Simulation summary

We ran GGA-PBEsol on In3Al3NP5 in P3m1 (1.5 GPa) (remark: without LO-TO splitting) and found that its highest phonon wavenumber at q = 0 (without LO–TO splitting) is 520 cm⁻¹.

When Hf3ScTi4As4 in I4mm is calculated with GGA-PBEsol (remark: without LO-TO splitting), the highest phonon wavenumber at q = 0 (without LO–TO splitting) is 369 cm⁻¹.

When Ca2H3Br in P-3m1 is calculated with r²SCAN (remark: without LO-TO splitting), the highest phonon wavenumber at q = 0 (without LO–TO splitting) is 1085 cm⁻¹.

We ran r²SCAN on ordered Sn0.375Si0.125Ge0.5 in R3m (remark: without LO-TO splitting) and found that its highest phonon wavenumber at q = 0 (without LO–TO splitting) is 367 cm⁻¹.

We ran GGA-PBEsol on NaAgYInI6 in R3 (remark: without LO-TO splitting) and found that its highest phonon wavenumber at q = 0 (without LO–TO splitting) is 160 cm⁻¹.

When ordered W0.5Mo0.5Pt in P4/mmm is calculated with LDA (remark: without LO-TO splitting), the highest phonon wavenumber at q = 0 (without LO–TO splitting) is 226 cm⁻¹.

When Ti2VW in Fm-3m is calculated with PET-OMat-S (machine-learned potential) (remark: without LO-TO splitting), the highest phonon wavenumber at q = 0 (without LO–TO splitting) is 221 cm⁻¹.

When ordered BaZn2Al0.5Ga0.5Sn in Amm2 is calculated with GGA-PBEsol (remark: without LO-TO splitting), the highest phonon wavenumber at q = 0 (without LO–TO splitting) is 263 cm⁻¹.

We ran CHGNet 0.3.0 (machine-learned potential) on chalcopyrite AgInS2 in I-42d (+3% shear strain between [100] and [001]) (remark: without LO-TO splitting) and found that its highest phonon wavenumber at q = 0 (without LO–TO splitting) is 237 cm⁻¹.

We ran r²SCAN on Sc2S3 in R-3c (+1.6% biaxial (11-20) strain at constant perpendicular cell length) (remark: without LO-TO splitting) and found that its highest phonon wavenumber at q = 0 (without LO–TO splitting) is 334 cm⁻¹.

When BaAuAgSnGe in C2 is calculated with GGA-PBEsol (remark: without LO-TO splitting), the highest phonon wavenumber at q = 0 (without LO–TO splitting) is 174 cm⁻¹.

We ran r2SCAN+D4 on K3AgCl4 in Cmmm (remark: without LO-TO splitting) and found that its highest phonon wavenumber at q = 0 (without LO–TO splitting) is 201 cm⁻¹.

We ran HSE on Ta5Ru in C2/m (remark: without LO-TO splitting) and found that its highest phonon wavenumber at q = 0 (without LO–TO splitting) is 211 cm⁻¹.

We ran GGA-PBEsol on ordered In0.5Ga0.5AlO3 in R3m (remark: without LO-TO splitting) and found that its highest phonon wavenumber at q = 0 (without LO–TO splitting) is 699 cm⁻¹.

We ran PET-OMat-S+D3(BJ) (machine-learned potential) on ordered W0.75Mo0.25S0.5Se1.5 in P3m1 (ε_biax = +1.5% in the (0001) plane) (remark: without LO-TO splitting) and found that its highest phonon wavenumber at q = 0 (without LO–TO splitting) is 411 cm⁻¹.

When ordered Cd0.2Hg0.4Zn0.4Se in R3m is calculated with Stillinger-Weber (force field) (remark: without LO-TO splitting), the highest phonon wavenumber at q = 0 (without LO–TO splitting) is 319 cm⁻¹.

When ordered CdS0.8Se0.2 in R3m (2 GPa) is calculated with HSE (remark: without LO-TO splitting), the highest phonon wavenumber at q = 0 (without LO–TO splitting) is 307 cm⁻¹.

When NiAlP in F-43m is calculated with PET-OMat-S (machine-learned potential) (remark: without LO-TO splitting), the highest phonon wavenumber at q = 0 (without LO–TO splitting) is 305 cm⁻¹.

When Cs2K2OAt2 in I4/mmm is calculated with r2SCAN+D3(BJ) (remark: without LO-TO splitting), the highest phonon wavenumber at q = 0 (without LO–TO splitting) is 266 cm⁻¹.

When ScAuZnAl in F-43m is calculated with r²SCAN (remark: without LO-TO splitting), the highest phonon wavenumber at q = 0 (without LO–TO splitting) is 241 cm⁻¹.

We ran GGA-PBEsol on PbSe2 in I4/mcm (0.5 GPa) (remark: without LO-TO splitting) and found that its highest phonon wavenumber at q = 0 (without LO–TO splitting) is 260 cm⁻¹.

We ran WC on MgHfPtZn in F-43m (remark: without LO-TO splitting) and found that its highest phonon wavenumber at q = 0 (without LO–TO splitting) is 298 cm⁻¹.

We ran GGA-PBEsol on Ta2CrFe in Fm-3m (ε_biax = +1% in the (001) plane) (remark: without LO-TO splitting) and found that its highest phonon wavenumber at q = 0 (without LO–TO splitting) is 293 cm⁻¹.

We ran rev-vdW-DF2 on ZrPt2Se6 in P-3m1 (remark: without LO-TO splitting) and found that its highest phonon wavenumber at q = 0 (without LO–TO splitting) is 255 cm⁻¹.